{"compound": "hexagonal CdS", "system": "(10-10) in-plane biaxial strain of +2%", "method": "Stillinger-Weber (force field)", "min. optical phonon freq. at Γ (imag. as negative) [cm^-1]": 93.96}